Computed values

Crystal	Symmetry	Case	Theory	Remark	A_iso(³¹P) [MHz]	Dipolar ³¹P hyperfine coupling T (A∥ = A_iso + 2T) [MHz]
zinc-blende GaP	F-43m	Si on Ga's site next to Te on P's site, charge +1, spin 1/2, about C3v symmetry, nucleus: P with 1 Si at 2.24 Å and 3 Ga at 2.37 to 2.39 Å, 2.24 Å from the atom with the most spin, mean of 3 alike	r²SCAN on HSE06 geometries	this charge is never the stable one; the isotropic part lacks core polarization	207	5.01